First-principles data

DFT-r2SCAN run on Mn2RbAsO (I4mm, No. 107) finished: net magnetic moment = 0.00 μB per atom
DFT-r2SCAN run on CsPbO4C (P1, No. 1) finished: density = 5.60 g/cm³, cohesive energy = 4.71 eV/atom
rev-vdW-DF2 run on LiPO2F2 (P-42_1m, No. 113) finished: computed least direct gap = 5.91 eV
DFT-HSE06 run on Rb2NaAsF6 (Fm-3m) finished: net magnetic moment = 0.00 μB per atom
DFT-r2SCAN run on MgCs2Ge4 (P3m1, No. 156) finished: computed least direct gap = 1.66 eV
r2SCAN+rVV10 run on PbPtCl6 (R-3) finished: density = 5.08 g/cm³, energy above competing phases = 59 meV/atom, cohesive energy = 3.08 eV/atom
r2SCANh run on CuPbO2Br (P2_1/m, No. 11) finished: computed band gap = 0.00 eV
DFT-r2SCAN run on LuNa3Sb2 (Pn-3m, No. 224) finished: density = 4.47 g/cm³, energy above competing phases = 117 meV/atom, cohesive energy = 2.78 eV/atom
DFT-r2SCAN run on KLiSiF6 (P312) finished: formation energy = -3.39 eV per atom
r2SCAN+rVV10 run on HgTl2I4 (Fd-3m, No. 227) finished: formation energy = -0.50 eV per atom
DFT-r2SCAN run on tavorite-type FeSO5H finished: volume = 10.9 Å³ per atom
DFT-r2SCAN run on InFeMgS4 (P3m1, No. 156) finished: volume = 22.6 Å³ per atom
DFT-r2SCAN run on Ni2Sc2Si (Immm, No. 71) finished: net magnetic moment = 0.00 μB per atom
PBE+U run on Fe2SiO4F (C2/c) finished: volume = 12.2 Å³ per atom
DFT-r2SCAN run on RuReTa2 (Fm-3m, No. 225) finished: density = 16.91 g/cm³, cohesive energy = 7.88 eV/atom, states at Fermi level = 0.64 per eV per atom
PET-OMat run on V2Cu3O8 (P-1, No. 2), temperature: 800 finished: mean linear thermal expansion from 300 K to 800 K in dynamics under a universal potential = 83.4 10⁻⁶/K
DFT-r2SCAN run on NiAuC3N3 (C2/m, No. 12) finished: largest atomic moment = 1.55 μB, magnetisation = 0.00 T, lead of parallel spins over the best other order = -17 meV per magnetic atom
DFT-PBEsol run on Na3BO3 (P-1, No. 2) finished: net magnetic moment = 0.00 μB per atom
DFT-PBE run on Sm4O4BrCl3 (P4mm, No. 99) finished: volume = 18.9 Å³ per atom
DFT-r2SCAN run on NiTiGe (R3m, No. 160) finished: net magnetic moment = 0.00 μB per atom
r2SCAN+U+rVV10 run on MnO2H (Cc, No. 9) finished: formation energy = -1.65 eV per atom [observed: MnO2H (monoclinic, P21/c): formation enthalpy -577 kJ/mol, or -1.5 eV/atom (298 K)]
r2SCAN+U run on Sr2ScMoO6 (P-1) finished: volume = 12.9 Å³ per atom
DFT-r2SCAN run on NiTeSe (P2_13, No. 198) finished: computed band gap = 0.00 eV
DFT-HSE06 run on MnNaP (P4/nmm, No. 129) finished: computed least direct gap = 2.12 eV